First-principles data

BCl3 adsorbed on silanol-terminated α-cristobalite SiO2(101), 4.9 single (non-geminal) silanols per nm², 0.61 intact molecules per nm² by r2SCAN+rVV10 → distortion energy of the surface on adsorption 0.41 eV, E(adsorbate in adsorbed geometry) − E(relaxed free adsorbate) 1.07 eV, adsorbate-surface interaction energy relative to the deformed fragments -2.16 eV, E_ads,nl (nonlocal dispersion part of the adsorption energy) -0.25 eV, ΔZPE of adsorption 0.03 eV, ω_max of the adsorbate (harmonic) 802 cm-1